We ran r²SCAN+U on NiGaBO<sub>4</sub> (Cmcm) and found that its single-crystal elastic constant C11 is 316 GPa, its single-crystal elastic constant C12 is 82.3 GPa, its single-crystal elastic constant C13 is 104 GPa, its single-crystal elastic constant C22 is 380 GPa, its single-crystal elastic constant C23 is 159 GPa and its single-crystal elastic constant C33 is 477 GPa.

We ran r2SCAN on CsBiPdF6 (Cm) and found that its calculated band gap is 1.72 eV.

We ran r²SCAN+rVV10 on C<sub>9</sub>H<sub>6</sub>S<sub>2</sub> (P-1) and found that its average Bader volume of C is 10.5 Å³, its average Bader volume of H is 6.4 Å³ and its average Bader volume of S is 28.0 Å³.

We ran r2SCAN on Sc<sub>3</sub>Ga<sub>3</sub>Al (C2/m) and found that its average Bader volume of Sc is 12.7 Å³, its average Bader volume of Ga is 27.3 Å³ and its average Bader volume of Al is 13.7 Å³.

We ran r2SCAN on BaMg2S3 (Immm) and found that its effective mass of electrons is 0.47 mₑ.

When C<sub>10</sub>H<sub>12</sub>ClNO<sub>3</sub>S (P-1) is calculated with r²SCAN + spin-orbit coupling, the magnitude of the valence-band spin splitting is 0.00 meV, the spin-splitting parameter α of the valence band is 0.00 eV Å, the conduction-band spin splitting is 0.00 meV and the spin-splitting parameter α of the conduction band is 0.00 eV Å.

When Na<sub>3</sub>Ni<sub>2</sub>HfO<sub>6</sub> (C2/m) is calculated with r²SCAN+U, the magnitude of the spin contribution to the nickel magnetic moment in the presence of SOC is 1.48 Bohr magnetons.

When NbVO<sub>4</sub> (P2<sub>1</sub>/c) is calculated with r²SCAN+U, the effective mass of electrons is 8.60 mₑ.